formula; system; method; remark; result
amorphous In-Ga-Zn oxide (In:Ga:Zn = 1:4:1); O atom (bonded to 3 Ga at 1.84 to 1.91 Å) (the 3rd highest in coupling of 3 such), defect-free, quenched sample 4; DFT-r2SCAN; "such values missed their lab check; a learned potential made the glass"; "quadrupole coupling C_Q of ¹⁷O 3.95 MHz; field-gradient asymmetry η 0.12"
an O vacancy with added F near the interface of SiO2 on Si(001) (model 3); 0.4 Å into the amorphous SiO2 from interface 1; DFT-r2SCAN; "one site in one model; the passivant doesn't stay bonded at the defect; its rebonding leaves an atom further out short of a bond; its depth differs with its charge; not checked against measurements"; "passivation reaction energy (negative if exothermic) exchanging atoms with F2 molecules (Fermi level at mid-gap of Si) -3.90 eV; passivation reaction energy (negative if exothermic) from HF, releasing 1/2 H2 (Fermi level at mid-gap of Si) -1.08 eV"
H-terminated Si(110); "reaction Si(SiH3)4(g) + H* → Si(SiH3)3* + SiH4(g) (exchange with a surface group; the two bonds swap partners) at a surface Si atom, 1.25 nm² supercell"; r2SCAN+rVV10; -; "zero-point correction to the adsorption energy before reaction 0.00 eV; zero-point correction to the reaction energy (from the separated reactants to the separated products) -0.04 eV"
bare β-Si3N4(10-10); C atom (bonded to 3 H and C) of intact adsorbed EtOH, coverage 0.76 per nm²; r2SCAN on r2SCAN+rVV10 geometries; a bond of the surface opens; "Bader charge of C (ground state) 0.00 e; Bader charge of C (with the core hole, counting its charge) -1.09 e; adsorbate's gain of Bader electrons with the core hole (which overstates the charge transfer) 0.10"
a bilayer of HfSSe (S-Hf-Se from the bottom) on GaSe in AbbA AbC stacking; sites lettered from the bottom, anions in capitals, strained to a common lattice; optB86b-vdW; "not checked against measurements; sensitive to the choice of valence shells"; "energy relative to AbbA BcA stacking 69.16 meV per unit cell; interlayer spacing between the facing atomic planes 3.652 Å"
bilayer of GaSe-type GaInS2 (S-Ga-In-S from the bottom) on PtSe2 in AbC AbbA stacking; anion positions in capital letters, lowest plane first, strained to remove the lattice mismatch; DFT (LDA); not checked against measurements; "valence band maximum relative to the vacuum above -5.805 eV; conduction band minimum relative to the vacuum above -4.659 eV"
Zr at the Σ13 (510)[001] symmetric tilt grain boundary in fcc Cu; one solute atom per 0.98 nm²; DFT-r2SCAN; not checked against measurements; free-surface segregation energy from a substitutional site in bulk Cu (negative if bound) (solute left where the cleavage finds it) -0.48 eV
hydroxylated wurtzite ZnO(0001) facet with bridging OH groups at a density of 5.6 per square nanometre; "reaction O-H* + O-ZnMe* → (O)2Zn* + CH4 (later ligand exchange; following O-H* + ZnMe2 → O-ZnMe* + CH4; the grafted Zn is bonded to one O and one OH of the surface), 1.08 nm² supercell"; r2SCAN+rVV10; "this method missed its lab check on barriers; may be largely strain; the polar slab has an unscreened field"; "activation barrier 1.51 eV; reverse barrier (from the adsorbed products) 0.69 eV"